Within r2SCAN meta-GGA, SnPb₃SeSTe₂ (space group Cm) (1/1 superlattice) is found to have an optical transition energy (median) of 2.541 eV.
A 2D slab of ZrSeHI was studied in HLE17, where its calculated lowest direct bandgap equals 2.072 eV.
gold indium bismuth antimonide (Au₃InBiSb) (space group Cmme) (2/2 superlattice) was studied in DFT (PBEsol), where its ΔEf equals -0.1 eV per atom.
GaInY₂C₂O₂ (space group P3m1) (1/1 superlattice) was studied in WC, where its electron effective mass equals 0.68 m0.
Within PET-OMAD-S (machine-learned potential), TaZrInGa intermetallic (space group P4mm) is found to have a cell volume per atom of 18 Å³/atom.
zirconium tungsten selenide (ZrWSe₄) (space group Cm) was studied in GFN1-xTB (tight binding) (remark: doubtful: it relaxed to a cell whose proportions differ from the given one's by over 8%), where its cell volume per atom equals 21 Å³/atom.
Within r2SCAN meta-GGA, V₂RuPt intermetallic (space group Pmmm) (1/1 superlattice) is found to have a DOS within ~0.4 eV of EF of 1.115 states/eV per atom.
Within DFT (PBEsol), Pt4NiCu3 (space group P4/mmm) is found to have a bulk modulus K of 233 GPa.
BaCaAg₄ intermetallic (space group Pmmm) (1/1 superlattice) was studied in AM05, where its reflectance at 589 nm equals 64.72 %, its n(589 nm) equals 1.419, its optical constant k at λ = 589 nm equals 3.200, its n(193 nm) equals 0.983 and its optical constant k at λ = 193 nm equals 1.306.
Within r2SCAN meta-GGA, In₂Se₂TeS (space group C2/m) (2/2 superlattice) is found to have an average bond length from S to its 4 closest atoms of 2.706 Å and an average bond length from Te to its 4 closest atoms of 2.959 Å.
Within r2SCAN meta-GGA, BaMg₂AuZn intermetallic (space group I4mm) is found to have a cell length a of 4.561 Å, a length of lattice vector c of 12.27 Å, a ρ of 5.834 g/cm^3, a mean nearest-neighbour distance of 2.932 Å and an average bond length from Zn to its 5 closest atoms of 2.843 Å.
Zn₂Sn₂TeSSe₂ (space group P3m1) (1/1 superlattice) was studied in r2SCAN+rVV10, where its ΔEf equals -0.4 eV per atom.